Simulation summary

| Crystal | System | Theory | Result |
|---|---|---|---|
| single Sn_Si substitution 4.5 Å below the Si-terminated (10-11) surface of hexagonal MoSi<sub>2</sub> | - | rev-vdW-DF2 | height of Sn above the clean surface's top atoms -4.48 Å; displacement of Sn from the lattice site 0.05 Å; distance from Sn to the nearest Mo 2.65 Å; distance from Sn to the nearest Si 2.68 Å; Bader charge of Sn 0.15 e; largest displacement of a host atom 0.21 Å |
| one substitutional tin atom on the titanium sublattice 0.6 Å beneath the Si/Ti-terminated (131) facet of TiSi<sub>2</sub> in the C54 structure | indexed with a < b < c, Sn off-site after relaxation | rev-vdW-DF2 | height of Sn above the clean surface's top atoms 1.45 Å; displacement of Sn from the lattice site 2.10 Å; distance from Sn to the nearest Si 2.82 Å; distance from Sn to the nearest Ti 3.16 Å; Bader charge of Sn 0.15 e; largest displacement of a host atom 0.29 Å |